First-principles data

1. Ca2Zr3O8 (C2/m), interstitial N: r2SCAN binding energy Eb of one inserted N atom -3.82 eV, partial atomic volume of a single added N atom 7.2 Å³, M_tot(host cell + one N atom) − M_tot(host cell) 1 Bohr magnetons
2. Na2 O9 Sn4 (P3̄c1): QSGW with the vertex quasiparticle band gap from QSGW including vertex corrections 5.06 eV, smallest direct gap in vertex-corrected quasiparticle self-consistent GW 5.15 eV
3. Al1 Li1 S2 (Pna2₁), start: r²SCAN: GW (G₀W₀@r2SCAN) calculated band-gap energy 6.35 eV
4. Ba1 O7 P2 Zn1 (P1̄): G₀W₀@r2SCAN, before the exciton one-shot GW bandgap before subtracting the exciton binding energy 7.952 eV
5. Li1 O2 Tl3 (C2/m): HSE06 calculated lowest direct bandgap 1.38 eV
6. Dy5 S5 Si1 (C2/m), (010) slab: RPBE RPBE molecular adsorption energy of NH₃ -0.74 eV
7. Hf3 Se2 (I4/mmm): r2SCAN+rVV10 magnetization M 0.00 Bohr magnetons per atom
8. 1T-HfS₂, Cl(S): the study of a defect in HSE06 (with r2SCAN+rVV10's lattice and size correction) donor level below the CBM (HSE06) 0.15 eV, distance of the deepest charge transition level from the closer band edge, calculated with HSE06 0.15 eV
9. Mg1 Ni2 Y2 (P4/mbm), (111) slab, NSP calculation: r2SCAN E_vac − EF 3.37 eV
10. Gd1 I6 K1 Na2 (C2): r2SCAN+rVV10 average volume per atom 42.0 Å³ per atom
11. MnRhGe (Pnma), (210) surface: r2SCAN E_vac − EF 4.48 eV
12. As1 N9 (P2₁/c): r2SCAN+rVV10 ρ_calc 2.45 g cm⁻³, decomposition energy ΔEd (compound minus competing phases) 672 meV atom⁻¹, cohesive energy per atom 3.99 eV atom⁻¹